First-principles data

Crystal; Case; Theory; Remark; Result
NMe2Pr adsorbed on α-cristobalite SiO2(101) with 4.9 single silanols per nm²; adsorbed without dissociation, 0.61/nm²; ωB97M-V//r2SCAN+rVV10; the same calculation in r2SCAN+rVV10 missed its lab check; ΔE_ads (negative means binding) -0.93 eV
MoOCl4 on an amorphous Al2O3 film surface with [OH] = 7.2 nm⁻²; adsorbed without dissociation, 0.90/nm²; RPBE-D3//r2SCAN+rVV10; "not checked against measurements; one small patch, and a learned potential made the glass; the surface is metastable, as it has a lower form"; ΔE_ads (negative means binding) -1.45 eV
Sn(NMe2)4 adsorbed on Si(110), with one H on each top Si atom; adsorbed without dissociation, 0.80/nm²; rev-vdW-DF2//r2SCAN+rVV10; not checked against measurements; ΔE_ads (negative means binding) -0.56 eV
adsorbed H2O on Mo(321); -; RPBE//rev-vdW-DF2; the same calculation in rev-vdW-DF2 missed its lab check; binding energy to the surface (negative if bound) -0.47 eV
ZrCl4/hydroxylated m-HfO2(001), bridging OH density 7.6 nm⁻²; adsorbed without dissociation, 0.95/nm²; HSE06-D3//r2SCAN+rVV10; not checked against measurements; ΔE_ads (negative means binding) -3.10 eV
OH adsorbate on the clean (0001) surface of cobalt; adsorbed without dissociation, 1.19/nm²; rev-vdW-DF2; the same calculation in r2SCAN+rVV10 missed its lab check; ΔE_ads (negative means binding) -3.64 eV
SiCl4 adsorbed on Ru(0001), with a quarter layer of O in hcp hollows (2×2); coverage 0.99 per nm², intact; RPA@PBEsol//r2SCAN+rVV10; "not checked against measurements; at best metastable, as a reacted form is lower in r2SCAN+rVV10"; ΔE_ads (negative means binding) -0.55 eV